An O atom (bonded to 3 In and 1 Zn; 2.79 Å from the defect) at interstitial H (charge -1; as H on metal; nearest metals In at 2.1 Å, In at 2.1 Å, Zn at 2.7 Å, Ga at 2.7 Å and In at 2.7 Å) in amorphous InGaZnO₄ was studied in r2SCAN (remark: such values missed their lab check; a learned potential made the glass; usually not the lowest form at this charge), where its C_Q(¹⁷O) equals 2.06 MHz and its EFG asymmetry parameter η equals 0.57.